Computed values

According to AM05+SOC, Zr2S3Te (space group P3m1) has a density of states within about 0.2 eV of the Fermi energy of 0.254 states/eV per atom.

According to PBEsol, Ti3Ga5 (space group Pmmm) has a density of states within about 0.2 eV of the Fermi energy of 0.513 states/eV per atom.

According to sX-LDA, cubic MgYPdCu (space group F-43m) has a density of states within about 0.2 eV of the Fermi energy of 0.578 states/eV per atom and a Fermi velocity averaged over the Fermi surface of 6.333 10⁵ m/s.

At the r2SCAN level, orthorhombic WMoIrRh (space group Pmmm) shows a density of states within about 0.2 eV of the Fermi energy of 0.459 states/eV per atom, a Fermi velocity averaged over the Fermi surface of 7.385 10⁵ m/s, an orientationally averaged unscreened plasma frequency of 7.118 eV and a ρ_0λ averaged over transport directions of 8.112 10⁻¹⁶ Ω m².

At the HSE06 level, tetragonal Pd4GeSi (space group P4mm) (on the lattice of Ni4GeSi) shows a density of states within about 0.2 eV of the Fermi energy of 0.086 states/eV per atom.

At the r2SCAN+rVV10 level, SrN2 (space group I4/mmm) shows a density of states within about 0.2 eV of the Fermi energy of 0.493 states/eV per atom and a Fermi velocity averaged over the Fermi surface of 5.298 10⁵ m/s.

According to r2SCAN, dhcp palladium (+1.6% uniaxial strain along [11-20], other dimensions held) has a density of states within about 0.2 eV of the Fermi energy of 2.141 states/eV per atom, a Fermi velocity averaged over the Fermi surface of 2.333 10⁵ m/s, an E_strain of 2.685 meV atom⁻¹ and a stress along the uniaxial loading direction (positive for tension) of 3.261 GPa.

According to WC, tetragonal Ti2InSi (space group P4/mmm) has a density of states within about 0.2 eV of the Fermi energy of 0.578 states/eV per atom.

According to OFR2, rhombohedral V2GaC (space group R-3m) has a density of states within about 0.2 eV of the Fermi energy of 0.626 states/eV per atom and a Fermi velocity averaged over the Fermi surface of 3.162 10⁵ m/s.

According to PBEsol, tetragonal Hf2Mo (space group I4/mmm) has a density of states within about 0.2 eV of the Fermi energy of 1.427 states/eV per atom, a Fermi velocity averaged over the Fermi surface of 3.247 10⁵ m/s, an orientationally averaged unscreened plasma frequency of 5.337 eV, an in-plane Drude plasma frequency of 5.787 eV, an ω_p ∥ c of 4.297 eV and a ρ_0λ averaged over transport directions of 6.967 10⁻¹⁶ Ω m².

At the HSE06 level, tetragonal ScNbSn (space group P4/nmm) shows a density of states within about 0.2 eV of the Fermi energy of 0.777 states/eV per atom.

At the HSEsol level, CdPbS2 (space group P4/mmm) shows a density of states within about 0.2 eV of the Fermi energy of 0.083 states/eV per atom.

At the rev-vdW-DF2+U level, BaInAlGe2 (space group P3m1) shows a density of states within about 0.2 eV of the Fermi energy of 0.128 states/eV per atom.

At the LDA level, hexagonal LiZn3 (space group P63/mmc) shows a density of states within about 0.2 eV of the Fermi energy of 0.250 states/eV per atom.

At the r2SCAN level, L12 CrPd3 (space group Pm-3m) (remark: not the ground state) shows a density of states within about 0.2 eV of the Fermi energy of 1.368 states/eV per atom, a Fermi velocity averaged over the Fermi surface of 2.725 10⁵ m/s, a spin polarisation near the Fermi level of 50.97 % and a largest single-site spin moment (m_max) of 3.445 μB.

According to r2SCAN+SOC, rhombohedral HfZrTiN2 (space group R3m) has a density of states within about 0.2 eV of the Fermi energy of 0.345 states/eV per atom.

According to r2SCAN, tetragonal BaAu2P4 (space group I4/mmm) has a density of states within about 0.2 eV of the Fermi energy of 0.347 states/eV per atom.

At the LDA level, tetragonal Co4Al3Ge (space group P4/mmm) shows a density of states within about 0.2 eV of the Fermi energy of 0.745 states/eV per atom and a largest single-site spin moment (m_max) of 0.039 μB.

According to r2SCAN, hexagonal TiTaAlC (space group P-6m2) has a density of states within about 0.2 eV of the Fermi energy of 0.337 states/eV per atom.

At the r2SCAN+rVV10 level, NbPt (space group Amm2) shows a density of states within about 0.2 eV of the Fermi energy of 0.860 states/eV per atom.

At the rSCAN level, cubic TiV2Mo (space group F-43m) shows a density of states within about 0.2 eV of the Fermi energy of 1.730 states/eV per atom and a Fermi velocity averaged over the Fermi surface of 3.652 10⁵ m/s.

According to HSE06, IrAl (space group P3m1) has a density of states within about 0.2 eV of the Fermi energy of 0.428 states/eV per atom.

At the MS1 level, orthorhombic V2Ni (space group Fmmm) shows a density of states within about 0.2 eV of the Fermi energy of 0.955 states/eV per atom and a Fermi velocity averaged over the Fermi surface of 3.461 10⁵ m/s.

According to r2SCAN-L, NbNi4Ga (space group C2/m) (-2% biaxial strain in the (010) plane) has a density of states within about 0.2 eV of the Fermi energy of 0.597 states/eV per atom.